Calculated properties

- orthorhombic CoZr3 (space group Cmcm): r2SCAN formation enthalpy -0.14 eV atom⁻¹
- CaAuOF (space group R3m): r2SCAN V/N 17.3 A^3/atom